Simulation summary

| Compound | Case | Method | Remark | ¹⁷O C_Q [MHz] |
|---|---|---|---|---|
| a-InGaZnO4 cooled at a rate of 3 × 10¹² K/s | O atom (bonded to 2 Ga and 1 Zn; to 3 Ga and 1 Zn without the defect; 3.02 Å from the defect) at an O vacancy holding one H (charge +1; as H on metal; the missing O was bonded to 1 Ga and 3 Zn; nearest metals Ga at 1.8 Å, Zn at 1.9 Å, Zn at 2.9 Å, Zn at 3.1 Å and Ga at 3.3 Å) | LAK on r2SCAN geometries | such values missed their lab check; a learned potential made the glass; includes a lasting rearrangement of the glass; the sign means little, as η is near 1 | 3.63 |